crystal; symmetry; case; theory; vacuum work function [eV]
Bi3 Cu4 Y5; P3̄m1; (011̄3)-oriented surface; r²SCAN; 3.69
Ir1 La1 Ni1; Imma; (013)-oriented surface, spin polarization neglected; r²SCAN; 2.93
B2 Nb1 Ta1; Pmn2₁; (120)-oriented surface; r²SCAN; 4.31
MnAuHg; P4/nmm; (110) surface; r²SCAN; 4.45
Hf2 Re1 W3; R3̄m; (011̄5)-oriented surface; r²SCAN; 4.07
La3 N1 Sb3; C2/m; (131)-oriented surface; r2SCAN+rVV10; 3.51
Rh1 Sn1; P6/mmm; (303̄1)-oriented surface; r²SCAN; 4.49
Ga1 N1 Ti2; Cmcm; (011)-oriented surface; r²SCAN; 3.78
N2 Rh1 Se2 Zr2; R3̄m; (101̄4)-oriented surface; r²SCAN; 4.92
A15 Nb₃In; -; (100)-oriented surface; r²SCAN; 3.92
MgRh2Ge2; P-3m1; (0001) surface; r²SCAN; 4.96
ScMo2N4; Pnnm; (100) surface; r²SCAN; 1.52
HfIr; Cmcm; (111) surface; r²SCAN; 4.34
Hf2ZrOs4Ir2Al2Si; P-3m1; (11-20) surface; r²SCAN; 4.49
dimolybdenum phosphide (Mo₂P); Pnma; (100)-oriented surface; r²SCAN; 4.59
Ge1 Pd3; Pnma; (021)-oriented surface; r²SCAN; 4.71
Ti2TaB6; R-3m; (11-23) surface; r²SCAN; 4.53
Al1 Ge5 La5 Th1; P2₁/m; (230)-oriented surface; GGA-PBEsol; 3.31
KIr3O6; Cmcm; (001) surface; r²SCAN; 2.50
Pd1 Ru1 Sb1 Te3; P2₁; (001)-oriented surface; r2SCAN+rVV10; 4.70
Mn5 Si1; C2/m; (310)-oriented surface; r²SCAN; 4.54
N5 Sc4 Zr1; Immm; (105)-oriented surface; r²SCAN; 2.41
Mn1 Ni2; Immm; (110)-oriented surface; r²SCAN; 4.72
Ho5 Pt4; Pnma; (100)-oriented surface; r²SCAN; 3.08
Lu2RuAl; P4/mmm; (104) surface; r²SCAN; 3.70
ZrGe2; Cmcm; (001) surface; r²SCAN; 4.24
B2 ruthenium monosilicide; -; (211)-oriented surface; r²SCAN; 4.83
Er2 Rh1 Si3; Fmmm; (102)-oriented surface; r2SCAN+rVV10; 4.15
Li3 Mg2 Ni2; R3̄m; (101̄1)-oriented surface, spin polarization neglected; r²SCAN; 2.87
Al1 Ga2 Mn3; Cmmm; (010)-oriented surface; r²SCAN; 4.44
Bi3 Li1 O8; Immm; (211)-oriented surface; r2SCAN+rVV10; 5.57
Cs1 Mo3 Se3; P6₃/m; (123̄0)-oriented surface; r2SCAN+rVV10; 3.31